DFT results

At the r2SCAN level, trigonal K₂HfAs₂O₈ (space group P-3) shows a heat of formation of -2.2 eV per atom.

According to r²SCAN+rVV10, C8H20Cl4CuN2O4 (space group P21/c) has a heat of formation of -0.6 eV per atom.

According to r2SCAN, hexagonal Al₃Cu₂IrHf₃ (space group P-62m) has a heat of formation of -0.6 eV per atom.

According to r²SCAN+rVV10, tetragonal Au₃PdBa₂Sb₄ (space group P-4m2) has a heat of formation of -0.7 eV per atom.

According to r2SCAN, rhombohedral GaRhCo₂Sc₄ (space group R-3m) has a heat of formation of -0.6 eV per atom.

According to r2SCAN, CeAuIn (space group P-62m) has a heat of formation of -0.8 eV per atom.

At the r2SCAN level, Ca4NiGa3 (space group Pmm2) shows a heat of formation of -0.4 eV per atom.

According to r2SCAN, tetragonal SnGaCuRhLa (space group P4/nmm) has a heat of formation of -0.6 eV per atom.

According to r²SCAN+rVV10, orthorhombic CrCuSrTe₃ (space group Cmcm) has a heat of formation of -0.8 eV per atom.

According to r2SCAN, HfPdGa5 (space group P4/mmm) has a heat of formation of -0.4 eV per atom.

According to r²SCAN+U, LiCrV(P2O7)2 (space group P1) has a heat of formation of -2.5 eV per atom.

According to r2SCAN, orthorhombic GaZn₂ (space group Pnma) has a heat of formation of 0.1 eV per atom.

According to r2SCAN, rhombohedral SrGa₂O₇B₂ (space group R32) has a heat of formation of -2.5 eV per atom.

According to r2SCAN, orthorhombic Fe₂TiHf (space group Cmcm) has a heat of formation of -0.1 eV per atom.

According to r2SCAN, rhombohedral Ir₃Mg₂Ge₂ (space group R-3m) has a heat of formation of -0.4 eV per atom.

At the r2SCAN level, orthorhombic CaZrP₂O₈ (space group Pnma) shows a heat of formation of -3.1 eV per atom.